Simulation summary

[r2SCAN+rVV10] alpha-arsenic selenide, Co interstitial defect (Co_i) (remark: a lower state may be missing): μ_Co in the PAW sphere at defect charge state q = -2 = 0.75 μB